Calculated properties

We ran r²SCAN on r²SCAN+rVV10 geometries on a surface Mo atom (bonded to 10 Mo, and to 2 O and Ru of the adsorbate; 0.2 Å above the adsorbate-free surface's top heavy atom) beside reacted RuO4 (split into ORu (on Mo) and 3 × O (on Mo)) on adsorbate-free Mo(110) (adsorbate coverage of 0.89 per nm²) (remark: other products may be lower) and found that its ground-state QTAIM charge of Mo is 0.74 e and its final-state partial charge on Mo from Bader analysis, including the charge of the core hole is 0.29 e.